Calculations on tetragonal Ca2RhO4 [I4_1/acd] with DFT (r2SCAN) yield a shortest Rh–O bond length of 1.94 Å and a shortest Ca–O bond length of 2.27 Å.
With DFT (r2SCAN), we obtain for orthorhombic UVC2 [Pnma] a shortest V–C bond length of 2.06 Å and a shortest U–C bond length of 2.38 Å.
With r2SCAN+U+rVV10, we obtain for C2H8N2O7V2Zn2 [P21] a shortest N–H bond length of 1.02 Å, a shortest H–C bond length of 1.09 Å, a shortest V–O bond length of 1.65 Å and a shortest Zn–O bond length of 1.93 Å.
With DFT (r2SCAN), we obtain for tetragonal ZrTa2Nb [P4/mmm] a shortest Ta–Nb bond length of 2.82 Å and a shortest Zr–Ta bond length of 3.04 Å.
Calculations on monoclinic HfCl2F2 [P2/c] with r2SCAN+rVV10 yield a shortest Hf–F bond length of 2.03 Å and a shortest Hf–Cl bond length of 2.31 Å.
Calculations on Hf4Pd15Al [P4/mmm] with DFT (r2SCAN) yield a shortest Pd–Al bond length of 2.75 Å, a first-neighbor distance r(Pd–Pd) of 2.75 Å and a shortest Hf–Pd bond length of 2.76 Å.
Calculations on tetragonal Fr3PdF7 [P4/mbm] with DFT (r2SCAN) yield a shortest Pd–F bond length of 1.92 Å and a shortest Fr–F bond length of 3.03 Å.
With DFT (r2SCAN), we obtain for tetragonal AgGaSn [P4/nmm] a shortest Ag–Ga bond length of 2.75 Å and a shortest Ag–Sn bond length of 2.87 Å.
Calculations on tetragonal ZnGa5 [P4/mmm] with DFT (r2SCAN) yield a shortest Zn–Ga bond length of 2.81 Å and a first-neighbor distance r(Ga–Ga) of 2.89 Å.
With r2SCAN+rVV10, we obtain for La3GeS2 [Immm] a shortest La–Ge bond length of 3.00 Å and a shortest La–S bond length of 3.00 Å.
Calculations on cubic NbCoIrGa [F-43m] with DFT (r2SCAN) yield a shortest Co–Ga bond length of 2.65 Å, a shortest Nb–Co bond length of 2.65 Å and a shortest Nb–Ir bond length of 2.65 Å.
Calculations on orthorhombic Y5Mo2C7 [Cmmm] with DFT (r2SCAN) yield a first-neighbor distance r(C–C) of 1.35 Å, a shortest Mo–C bond length of 2.09 Å and a shortest Y–C bond length of 2.40 Å.
With DFT (r2SCAN), we obtain for GdIrH3 [Cmcm] a shortest Ir–H bond length of 1.66 Å and a shortest Gd–H bond length of 2.37 Å.
With DFT (r2SCAN), we obtain for MgPt5Zn4 [P4/mmm] a shortest Pt–Zn bond length of 2.65 Å and a shortest Mg–Pt bond length of 2.76 Å.
Calculations on monoclinic Ag2CmO4 [C2/c] with DFT (r2SCAN) yield a shortest Ag–O bond length of 2.01 Å and a closest curium–oxygen separation of 2.44 Å.
Calculations on FeNi3Cu4 [C2/m] with DFT (r2SCAN) yield a shortest Fe–Ni bond length of 2.42 Å, a first-neighbor distance r(Cu–Cu) of 2.48 Å and a first-neighbor distance r(Ni–Ni) of 2.48 Å.